Formula  Case  Method  Remark  Ga 2p BE shift vs. the defect-free film's Ga mean (average of 7 Ga sites) [eV]  Minimum Ga 2p core-level binding-energy shift over 7 Ga sites (relative to the Ga mean in the defect-free film) [eV]  Ga 2p binding energy minus its mean over Ga atoms in the defect-free film, highest of 7 sites where the atom in question is Ga [eV]
a-InGaZnO$_{4}$ at a low density of 5.53 g/cm³  metal with a share of the trapped electrons at interstitial H (charge -1; with two electrons trapped on metals)  r²SCAN ΔSCF  not checked against measurements; a learned potential made the glass; without the cell's charged background, about 0.2 eV higher per unit of positive charge; some sites may ionize in a larger cell; most sites include a lasting rearrangement of the glass; most sites are probably less stable than at charge +1  -0.28  -0.74  0.31